First-principles data

compound; system; method; remark; result
OH⁻-induced splitting of In(OH)₂(H₂O)-PH₂ (InP model cluster) at its In–P bond under aqueous conditions; 1 further explicit water, etchant at 1 mol/L, an alternative to the lowest path found, hydrolysis; LC-ωPBE-D3(BJ)/SMD//B3LYP-D4; "this method missed its lab check; the vibrations don't confirm a saddle; the metal has fewer neighbors than in many solids, so may react far more easily than its film; the metal may hold too few waters; with so few waters the barrier may be far off; ωB97M-V's barriers on metals are below measured ones"; Gibbs free energy barrier at 25 °C (largest rise from the reactants or any preceding minimum) 107.6 kJ/mol
alpha-Al₂O₃; Au replacing Al, charge -1, spin 1/2, about C1 symmetry, nucleus: O with 3 Al at 1.77 to 1.88 Å and 1 Au at 2.15 Å, 2.15 Å from the atom with the most spin; HSE06; -; l = 1 component of the spin population in the atom's PAW sphere -0.006 electrons